First-principles data

monoclinic HfO2 (P21/c), Si on Hf's site, net spin 1 μB at charge -1 and 0 μB at charge -2
functional: HSE06
remark: the host also self-traps holes; such values missed their lab check
luminescence band width at 0 K for capture of a hole by the defect with charge -2: 0.62 eV

4H-silicon carbide, Co(Si), on the hexagonal site of Si, net spin 0 μB at charge +1 and 1 μB at charge 0
functional: r²SCAN
remark: such values missed their lab check
PL FWHM (0 K, electron capture, initial charge +1): 0.37 eV
luminescence band width at 0 K for capture of a hole by the defect with charge 0: 0.35 eV

m-zirconium dioxide, Re(Zr), net spin 2 μB at charge +1 and 3 μB at charge 0
functional: HISS
remark: a lower electronic state was found; such values missed their lab check
PL FWHM (0 K, electron capture, initial charge +1): 0.60 eV

wurtzite GaN (P63mc), Cr on Ga's site, net spin 2 μB at charge +1 and 3 μB at charge 0
functional: DD-r2SCAN
remark: such values missed their lab check
PL FWHM (0 K, electron capture, initial charge +1): 0.54 eV
luminescence band width at 0 K for capture of a hole by the defect with charge 0: 0.50 eV

beta-silicon nitride, Ir(Si), net spin 1 μB at charge -4 and 0 μB at charge -5
functional: HSE06
remark: an unsure charge correction; such values missed their lab check
luminescence band width at 0 K for capture of a hole by the defect with charge -5: 0.51 eV

silicon, Sb(Si)-Au(Si) associate, net spin 1 μB at charge +1 and 2 μB at charge 0
functional: HSE06
remark: the spin is unsure; such values missed their lab check
PL FWHM (0 K, electron capture, initial charge +1): 0.11 eV
luminescence band width at 0 K for capture of a hole by the defect with charge 0: 0.09 eV

indium(III) phosphide, Ga(P), net spin 1 μB at charge -1 and 0 μB at charge -2
functional: r²SCAN
remark: such values missed their lab check
luminescence band width at 0 K for capture of a hole by the defect with charge -2: 0.13 eV

aluminum nitride, V(Al)-Y(Al) associate, net spin 2 μB at charge +1 and 3 μB at charge 0, in a metastable form at charge 0
functional: DD-r2SCAN
remark: the same atoms are lower as another defect; a lower electronic state was found; such values missed their lab check
PL FWHM (0 K, electron capture, initial charge +1): 0.59 eV
luminescence band width at 0 K for capture of a hole by the defect with charge 0: 0.62 eV

alpha-aluminum oxide (R-3c), Ru(Al), net spin 1 μB at charge 0 and 0 μB at charge -1
functional: HISS
remark: such values missed their lab check
PL FWHM (0 K, electron capture, initial charge 0): 0.74 eV
luminescence band width at 0 K for capture of a hole by the defect with charge -1: 0.75 eV